Calculated properties

* NaMnSe2 (space group C2/m, #12): DFT-r2SCAN volume 21.6 Å³ per atom
* Ni6Si2B (space group P-62m, #189): DFT-PBE calculated band gap 0.00 eV